Calculated properties

Calculations on Ga(SeH)Se (Pna2₁, #33) with r²SCAN shifted to the HSE06 gap yield a long-wavelength limit of the optical refractive index n∞ of 2.33, a high-frequency dielectric constant of 5.44, an index of refraction at 589 nm of 2.48, a static electronic birefringence of 0.038, a birefringence at 589 nm of 0.021 and a reciprocal dispersive power of 11.
With DFT (r2SCAN), we obtain for Sc₂(SeO₃)(SeO₄)(TeO₃) (P2₁/c, #14) an electron density-of-states effective mass of 11 m0, an effective conduction band density of states (300 K) of 9.3e+20 cm^-3, an energy offset of the second conduction band from the first of 0.00 eV, an effective hole mass of 8.3 m0, a density-of-states mass md* for holes of 7.6 m0 and an effective density of states for holes at room temperature of 5.3e+20 cm^-3.
With DFT (r2SCAN), we obtain for Ba₆Os₂ON₆ (R3̄, #148) a computed E_CBM − E_VBM in the gapped spin channel of 0.51 eV.
With r²SCAN+U+rVV10, we obtain for potassium silver molybdenum bromide (KAgMoBr₆) (C2/c, #15) a hole effective mass along the b axis of 8.9 m0, a valence-band hole effective mass at an angle of 4° to the reciprocal axis a* of 10 m0 and an effective mass of holes at 4° to the c-axis of 14 m0.
With DFT (r2SCAN), we obtain for thorium iridium germanide (Th₃Ir₂Ge₄) (C2/m, #12) a density of states at the Fermi energy including spin-orbit interaction of 0.32 per eV per atom.
With DFT (r2SCAN), we obtain for VP (vanadium phosphide) (Pnma, #62) a Drude plasma energy ħΩ_p of 1.95 eV, a root-mean-square Fermi velocity of 2.36 ×10⁵ m/s, a ρ·λ of 31.8 ×10⁻¹⁶ Ω m², a lowest plasma frequency ωp of 1.63 eV, an ωp,max of 2.24 eV and a product of bulk resistivity and mean free path (ρ0λ) along the optimal axis of 25.0 ×10⁻¹⁶ Ω m².
Calculations on AgCuS (silver copper sulfide) (Fddd, #70) with r²SCAN shifted to the HSE06 gap yield a computed absorption edge offset above Eg of 0.94 eV, a photon energy at which the direct absorption coefficient reaches 10 μm⁻¹ of 2.64 eV, a direct absorption coefficient at 589 nm of 1.6 per μm and an ideal solar cell efficiency for a 0.5 μm thick absorber with direct absorption only of 9.6 %.
With DFT (r2SCAN), we obtain for intermetallic Mg₂IrAu (I4/mmm, #139) a L* value of 83, a CIELAB a* of 0.00, a b* (CIELAB color) of 6 and a C* of 6.
With r²SCAN+rVV10, we obtain for Na₂ZnGeBr₆ (R3, #146) a volume of 29.4 Å³/atom.
Calculations on bismuth iron indium oxide (BiFeIn₂O₆) (R3, #146) with r²SCAN+U shifted to the HSE06 gap yield a RI at 589 nm (polarization ⊥ c) of 2.45 and a n (E ∥ c, λ = 589 nm) of 2.40.
Calculations on CuZn2Ta2O8 (C2/c) with DFT (r2SCAN) yield an electron effective mass me* at 4° from c of 2.0 m0, a conduction-band effective mass along b of 3.5 m0 and an electron effective mass m* along a direction tilted 4° from the reciprocal axis a* of 9.5 m0.
Calculations on CuPtPS₂ (Cmc2₁, #36) with DFT (r2SCAN) yield a C44 of 35.8 GPa, a C55 of 55.2 GPa and a C66 of 58.8 GPa.
With DFT (r2SCAN), we obtain for Mn2FeB2 (Cmmm) (remark: metallic, and in good metals electrons carry most of the heat) a ratio of bulk to shear moduli (K/G) of 1.44, a longitudinal wave speed cL of 7.71 km s⁻¹, a transverse acoustic velocity of 4.63 km s⁻¹, an average sound velocity of 5.12 km s⁻¹, a θD of 731 K and a lower limit of lattice thermal conductivity of 2.2 W/m·K.
With DFT (r2SCAN), we obtain for intermetallic Mn₂Rh₉Cu (P4/mmm, #123) a mean Bader atomic volume of manganese of 9.7 Å³, a mean Bader atomic volume of rhodium of 14.8 Å³ and a mean Bader atomic volume of copper of 10.4 Å³.
With DFT (r2SCAN), we obtain for intermetallic CoNi₂ (C2/m, #12) an average QTAIM charge of Co of 0.17 e and an average QTAIM charge of Ni of -0.08 e.
With DFT (r2SCAN), we obtain for Pd6CuAg2 (C2/m) a Drude plasma energy ħΩ_p of 3.92 eV, a root-mean-square Fermi velocity of 2.99 ×10⁵ m/s, a ρ·λ of 13.6 ×10⁻¹⁶ Ω m², a lowest plasma frequency ωp of 3.18 eV, an ωp,max of 4.39 eV and a product of bulk resistivity and mean free path (ρ0λ) along the optimal axis of 12.0 ×10⁻¹⁶ Ω m².